Formula  Symmetry  System  Functional  Remark  Result
α-Sn  Fd-3m  Ga substituting for Sn, 1 in 32  DFT (LDA)  doubtful  DOS within ~0.4 eV of E_F 0.132 states/eV per atom
trigonal RuCoNiAl3 intermetallic  P3m1  substitutional Pd impurity at the Ru site, 16.7% Pd  DFT (PBE)  -  DOS within ~0.4 eV of E_F 0.481 states/eV per atom; electron spin polarization in an energy window around E_F 3.22 %; net spin magnetic moment per cell 0.923 Bohr magnetons; maximum local spin moment 0.128 Bohr magnetons
orthorhombic barium copper oxide Ba2CuO3  Immm  neutral O-site vacancy (next to 2 Cu), 30-atom cell  vdW-DF-cx  -  DOS within ~0.4 eV of E_F 0.137 states/eV per atom
MoN  P63/mmc  S substituting for N, 1 in 16  PW91  -  DOS within ~0.4 eV of E_F 0.450 states/eV per atom